{"formula": "orthorhombic Sb2Se3 (100) deposited on cubic CdTe (110)", "xc": "r²SCAN+rVV10", "work of separation [J/m^2]": 0.188, "shortest distance across the interface [Å]": 2.88, "interfacial dipole energy [eV]": -0.178}
{"formula": "Mo (110) on an YF3 (001) substrate", "xc": "r²SCAN+rVV10", "interlayer distance at the interface [Å]": 2.07}
{"formula": "cubic PbS (100) deposited on orthorhombic Na3AgO2 (110)", "xc": "r²SCAN+rVV10", "work of separation [J/m^2]": 0.838, "shortest distance across the interface [Å]": 2.21, "interfacial dipole energy [eV]": 1.80}
{"formula": "hexagonal SrIn2P2 (0001) deposited on cubic SrF2 (111), fit 3", "xc": "r²SCAN+rVV10", "work of separation [J/m^2]": 0.495, "shortest distance across the interface [Å]": 2.20, "interfacial dipole energy [eV]": 1.44}
{"formula": "Pnma SnSe(100) on Fm-3m Na2Se(111)", "xc": "r²SCAN+rVV10 with HSE06 band edges", "valence-band edge of the film above that of the substrate [eV]": 0.653, "conduction-band edge of the film above that of the substrate [eV]": -1.31}
{"formula": "monoclinic SrBi2O4 (100) deposited on orthorhombic Au2O3 (010)", "xc": "r²SCAN+rVV10", "work of separation [J/m^2]": 1.15, "shortest distance across the interface [Å]": 2.01, "interfacial dipole energy [eV]": -2.78}
{"formula": "MoSeTe/MgAl2S4 bilayer", "xc": "HSE06 with r²SCAN's spin-orbit shift", "calculated Eg(bottom layer) [eV]": 3.02, "calculated Eg(top layer) [eV]": 1.59}
{"formula": "SrFI/GeH bilayer", "xc": "r²SCAN+rVV10", "areal binding energy [meV Å⁻²]": 6.74, "van der Waals gap [Å]": 2.89, "interface dipole potential step [eV]": -0.0354}
{"formula": "α-Pt2Si (101) deposited on monoclinic Y2SiO5 (10-1)", "xc": "r²SCAN+rVV10", "remark": "this method failed a lab check: work of separation", "work of separation [J/m^2]": 0.883}
{"formula": "TiNb2C2", "sg": "R-3m", "xc": "r2SCAN", "ρ_calc [g/cc]": 6.83, "energy relative to competing phases [meV/atom]": -14, "cohesive energy [eV/atom]": 7.32, "D(EF) [per eV per atom]": 0.23}
{"formula": "fcc Al (110) deposited on cubic Mo3Ge (110)", "xc": "r²SCAN+rVV10", "work of separation [J/m^2]": 4.57, "shortest distance across the interface [Å]": 2.53, "work function difference (film minus the substrate) [eV]": 0.383}
{"formula": "Pbca HfO2(011) on P3121 GeO2(10-10)", "xc": "r²SCAN+rVV10", "shortest distance across the interface [Å]": 1.75, "interfacial dipole energy [eV]": -2.88}